r2SCAN on HSE06 geometries run on diamond cubic Si in Fd-3m, Al on Si's site next to interstitial Cr, charge +1, spin 2, about Cs symmetry, nucleus: Si with 3 Si at 2.34 to 2.39 Å, 1 Al at 2.47 Å and 1 Cr at 2.75 Å, 2.75 Å from the atom with the most spin finished: Voronoi spin population of the atom = 0.065 electrons